{"formula": "O interstitial close to the SiO2/Si(001) interface, 1.5% biaxially compressed", "case": "depth 0.1 Å in Si (interface 1), bonded to 2 Si in charge state 0 and to 2 Si in charge state -2", "xc": "DFT-HSE06", "remark": "one site in one model; one charge is only metastable; its rebonding leaves an atom further out short of a bond; this method missed its lab check", "transition level above valence band of Si (0/-1) [eV]": 3.64, "transition level below conduction band of Si (0/-1) [eV]": -2.69, "transition level above valence band of amorphous SiO2 (0/-1) [eV]": 7.18, "transition level below conduction band of amorphous SiO2 (0/-1) [eV]": 0.29}